[HSE06 hybrid DFT] 4H-SiC in P63mc, (10-10) surface, 10.7 Å film, hydrogen-capped: conduction band minimum below the vacuum level = 2.1 eV
[revPBE+D3(BJ)] orthorhombic Si₂CGe in Pmn2₁, (100) facet, d_slab = 8.5 Å: conduction band minimum below the vacuum level = 4.3 eV
[DFT (PBEsol)] cubic Fe₄Co₃Pd in Im3̄m, neutral Fe-site vacancy (V_Fe), supercell size: 32 atoms: mean outward relaxation of the nearest neighbours around the defect = -0.062 angstrom, largest atomic shift in the host crystal = 0.317 angstrom
[DFT (PBEsol)] Ba2NbSnO6 in P4/mmm: lattice parameter along the a axis = 4.127 angstrom, lattice parameter c = 8.332 angstrom
[r2SCAN+D3(BJ)] tetradymite-type Bi₂Te₂Se in R3̄m, freestanding sheet, 2-layer: ionisation energy = 5.4 eV
[DFT (PBE)] orthorhombic ZrVSi₂ in Pmn2₁, (100) facet, d_slab = 5.5 Å: near-Fermi-level density of states (DOS, window half-width ≈ 0.2 eV) = 0.829 states/eV per atom
[DFT (PBE)] MgZr2O5 in Cmcm, (001) surface, 15.6 Å film: calculated band gap = 3.9 eV
[PW91] CuPt-ordered InGaSb2 in R3m, (11-20) surface, 8.9 Å film: calculated band gap = 0.7 eV; vs experimental value: bulk Ga0.5In0.5Sb (alloy, F-43m): band gap = 0.34 eV
[DFT-LDA] hexagonal MoSTe in P6₃mc, freestanding sheet, 5-layer (remark: doubtful): work function = 3.6 eV
[DFT-LDA] monoclinic Si₅C₃Ge₂ in C2, (100) facet, d_slab = 15.3 Å (remark: doubtful: it includes the strain energy of another functional's geometry): surface energy γ = 2.0 J m⁻²
[PET-OMAD-S (machine-learned potential)] epsilon-AuSn₂, (001) facet, d_slab = 17.7 Å: surface energy γ = 0.6 J m⁻²
[DFT (PBE)] orthorhombic GeSi₂ in Imma: volume = 22 Å^3/atom
[DFT (PBE)] TiGeSi in Fdd2, (100) surface, 6.2 Å film: average nearest-neighbor distance ⟨dNN⟩ = 2.529 angstrom, height difference between the highest and lowest nuclei in the film = 5.244 angstrom, shortest interatomic distance d_min = 2.483 angstrom
[r2SCAN+D3(BJ)] trigonal ordered GaTe₀.₇₅Se₀.₂₅ in P3m1, Cd substitutional on Ga (Cd_Ga) (site 3 of 4), doped with 25% cadmium: lattice parameter along the a axis = 4.012 angstrom, lattice parameter c = 16.76 angstrom, doped-site bond distance d_avg, averaged over the 4 nearest neighbours = 2.752 angstrom, lattice volume change on a per-atom basis = 0.987 %
[HSE06 hybrid DFT] WO3 in Pm-3m, neutral O vacancy, 32-atom cell: calculated maximum bandgap in the neighbourhood of the Fermi energy = 1.580 eV, calculated energy of the lowest unoccupied state relative to the highest occupied state = 0.000 eV, total magnetic moment per cell = 0.001 Bohr magnetons, largest atomic spin magnetic moment = 0.005 Bohr magnetons; vs experimental value: WO3 (P21/c): band gap = 2.7 eV (n-type)
[DFT (PBEsol)] monoclinic Pb₂TeO₅ in C2/c, neutral O-site vacancy (V_O) (site 2 of 3), supercell size: 32 atoms: calculated maximum bandgap in the neighbourhood of the Fermi energy = 2.034 eV, calculated energy of the lowest unoccupied state relative to the highest occupied state = 2.034 eV
[DFT (PBEsol)] trigonal ordered In₀.₅Al₀.₅N in P3m1, (112̄0) facet, d_slab = 5.0 Å: ionisation energy = 5.2 eV
[PBE0@PBE] Sb2Se3 in Pnma, sheet, 2 layers: conduction band minimum below the vacuum level = 3.8 eV; vs experimental value: Sb2Se3 (Pnma): electron affinity = 4.15 eV
[rev-vdW-DF2] orthorhombic TaCl₂I₂ in Immm, neutral Cu interstitial defect (Cuᵢ), supercell size: 30 atoms: total magnetic moment per cell = 0.902 Bohr magnetons, largest atomic spin magnetic moment = 0.177 Bohr magnetons
[DFT (PBE)] cubic PdSe₂, neutral Se-site vacancy (V_Se), supercell size: 24 atoms: mean outward relaxation of the nearest neighbours around the defect = 0.016 angstrom, largest atomic shift in the host crystal = 0.153 angstrom
[DFT (PBEsol)] trigonal Mg₃P₂ in P3̄m1, (112̄0) facet, d_slab = 12.4 Å: conduction band minimum below the vacuum level = 3.4 eV
[PET-OMat-S (machine-learned potential)] Zr2AlC MAX phase in P63/mmc, neutral Al-on-Zr antisite, 32-atom cell, from the pure elements: defect formation enthalpy ΔHf = 2.0 eV
[DFT (PBE)] cubic BaTaO₃ in Pm3̄m: lattice parameter along the a axis = 4.129 angstrom
[r2SCAN meta-GGA] orthorhombic ordered In₀.₂₅Ga₀.₂₅Al₀.₅Sb in P222, Cd substitutional on Al (Cd_Al) (6-fold site), substitution level 1/8: substitution energy E_sub = -0.3 eV
[r2SCAN meta-GGA] ordered NiGe₀.₅Si₀.₅, slab cut parallel to the (100) plane, film thickness ~9 Å: near-Fermi-level density of states (DOS, window half-width ≈ 0.2 eV) = 0.334 states/eV per atom
[DFT (PBEsol)] monoclinic BaTiO₃ in Pm, neutral O-site vacancy (V_O) (next to 2 Ti), -1% biaxial strain in the (001) plane, 30-atom supercell (remark: doubtful: the moment doesn't fit the electron count, so bands are partly filled on this k-mesh): total magnetic moment per cell = 1.418 Bohr magnetons, largest atomic spin magnetic moment = 0.257 Bohr magnetons
[r2SCAN meta-GGA] monoclinic ordered Ge₀.₁Si₀.₉ in Cm, neutral Ge interstitial (Geᵢ), supercell size: 30 atoms: largest atomic shift in the host crystal = 0.199 angstrom
[r2SCAN meta-GGA] rhombohedral Li₄NCl in R3̄m, (112̄0) facet, d_slab = 7.2 Å: conduction band minimum below the vacuum level = 1.7 eV
[DFT (PBEsol)] rhombohedral ordered In₀.₂Al₀.₈N in R3m, neutral In-site vacancy (V_In), supercell size: 40 atoms (remark: doubtful: the moment doesn't fit the electron count, so bands are partly filled on this k-mesh): total magnetic moment per cell = 1.537 Bohr magnetons, largest atomic spin magnetic moment = 0.363 Bohr magnetons
[r2SCAN+rVV10] hexagonal Co₃Si in P6₃/mmc, (0001) facet, d_slab = 3.9 Å: near-Fermi-level density of states (DOS, window half-width ≈ 0.2 eV) = 1.680 states/eV per atom
[DFT-LDA] Zn3SSeTe in Cm, (010) surface, 6.1 Å film: calculated band gap = 1.9 eV
[DFT (PBEsol)] rhombohedral PdNi₄ in R3̄m, (101̄1) facet, d_slab = 8.8 Å: work function = 4.9 eV